## diamond cubic Si in Fd-3m, Mn_{Si}, charge 0, spin 3/2, about C3v symmetry, nucleus: Si with 3 Si at 2.33 to 2.36 Å and 1 Mn at 2.48 Å, 2.48 Å from the atom with the most spin, mean of 3 alike
DD-PBE0 on HSE06 geometries results
remark: may be spin-contaminated; the isotropic part lacks core polarization
isotropic ²⁹Si hyperfine parameter A_iso: 36.8 MHz
axial spin-dipolar term b of the ²⁹Si A-tensor (A∥ = a_iso + 2b): 6.99 MHz

## α-quartz O2Si, V_{O}–Sn_{Si}, charge +1, spin 1/2, about C1 symmetry, nucleus: Si with 4 O at 1.60 to 1.62 Å, 3.31 Å from the atom with the most spin
DD-PBE0 on HSE06 geometries results
remark: this charge is never the stable one; the isotropic part lacks core polarization
isotropic ²⁹Si hyperfine parameter A_iso: -21.1 MHz
axial spin-dipolar term b of the ²⁹Si A-tensor (A∥ = a_iso + 2b): -1.97 MHz

## beta-Si3N4 in P63/m, N on Si's site, charge +2, spin 1/2, about Cs symmetry, nucleus: Si with 4 N at 1.72 to 1.73 Å, 1.72 Å from the atom with the most spin, the lower in isotropic coupling's size of 2 such
HSE06 results
remark: the isotropic part lacks core polarization
isotropic ²⁹Si hyperfine parameter A_iso: 30.5 MHz
axial spin-dipolar term b of the ²⁹Si A-tensor (A∥ = a_iso + 2b): 0.70 MHz

## 4H-CSi, V_{Si}–Cl_{C}, 4H polytype, charge 0, spin 1/2, on the hexagonal site of C and the quasi-cubic site of Si, about C1 symmetry, nucleus: Si with 4 C at 1.83 to 1.90 Å, 1.83 Å from the atom with the most spin
DD-PBE0 on HSE06 geometries results
remark: the isotropic part lacks core polarization
isotropic ²⁹Si hyperfine parameter A_iso: 29.1 MHz
axial spin-dipolar term b of the ²⁹Si A-tensor (A∥ = a_iso + 2b): 0.80 MHz